Computed values

[PBEsol] tetragonal MgPt4PdSb [P4/mmm, tetragonal], (001) in-plane biaxial strain of +0.75%: cell volume per atom = 17 Å3/atom